Simulation summary

monoclinic Bi2Sb2S3Te3 (P2/m) / optB88-vdW (remark: doubtful: it includes the strain energy of another functional's geometry) / formation energy: -0.3 eV per atom
orthorhombic Al3In2P4Sb (Imm2) / MS2 (remark: doubtful: it includes the strain energy of another functional's geometry) / formation energy: -0.4 eV per atom
triclinic Zn3Cd2Te2O3 (P1) / DFT-PBEsol / formation energy: -0.8 eV per atom
tetragonal CoIr2Nb (P4/mmm) / rMS-RPBEl (remark: doubtful: it includes the strain energy of another functional's geometry) / formation energy: -0.5 eV per atom
hexagonal RuWTi2N4 (P-6m2) / DFT (r2SCAN) / formation energy: -0.8 eV per atom
cubic InRhNbLi (F-43m) / MS0 / formation energy: -0.5 eV per atom
tetragonal Ni2PtCo (P4/mmm) / DFT-PBEsol / formation energy: -0.1 eV per atom
Sc3Ni2Cu (P-3m1) / hybrid DFT (HSE06) / formation energy: -0.4 eV per atom
tetragonal In4RhLa2Si2 (I4/mmm) / rMS-RPBEl (remark: doubtful: it includes the strain energy of another functional's geometry) / formation energy: -0.5 eV per atom
InSb3S3Te3 (Pm) / HSE06+D3(BJ) (remark: doubtful: it includes the strain energy of another functional's geometry) / formation energy: -0.3 eV per atom
tetragonal Ni4W3 (I4/mmm) / DFT (LDA) (remark: doubtful: it includes the strain energy of another functional's geometry) / formation energy: 0.0 eV per atom
tetragonal Ba2Fe2O5 (dibarium ferrite) (P4/mmm) / DFT-PBEsol (remark: not the ground state; doubtful) / formation energy: -2.0 eV per atom
TaVIr10 (Imm2) / PET-OMat-S (machine-learned potential) / formation energy: -0.3 eV per atom
orthorhombic AlLa2Si2 (Immm) / r2SCAN+SOC / formation energy: -0.7 eV per atom
PtNi5Si6 (Pmm2) / WC / formation energy: -0.5 eV per atom
monoclinic Ga2In2BAs5 (C2) / hybrid DFT (HSE06) / formation energy: -0.2 eV per atom
rhombohedral Au3LiNaKP2 (R3m) / PET-MAD-S 1.6+D3(BJ) (machine-learned potential) / formation energy: -0.5 eV per atom
tetragonal SnRb2H5F (I4mm) / DFT (r2SCAN) / formation energy: -0.6 eV per atom
monoclinic Al6N3As2P (Cm) / DFT-PBEsol / formation energy: -0.7 eV per atom
hexagonal ZnMgGe (P6_3/mmc) / DFT-PBEsol / formation energy: -0.1 eV per atom
trigonal Be2Hg2SeTe3 (P3m1) / LAK / formation energy: -0.1 eV per atom
monoclinic Ca4SrBaO6 (C2/m) / SCAN+rVV10 (remark: doubtful: it includes the strain energy of another functional's geometry) / formation energy: -3.2 eV per atom
tetragonal CrWV6 (P4/mmm) / SevenNet-l3i5 (machine-learned potential) / formation energy: -0.1 eV per atom
rhombohedral Pd3PtY2 (R-3m) / DFT (r2SCAN) / formation energy: -0.9 eV per atom